GGA-PBEsol predicts that RuCo₅ (Amm2) (+3% biaxial strain in the (100) plane) has a N(E) within ~0.2 eV of EF of 1.152 states/eV per atom, a near-EF spin polarization of -14.24 %, a maximum atom-resolved spin moment of 1.694 μ_B and an average in-plane normal stress (+ tensile, − compressive) of 13.17 GPa.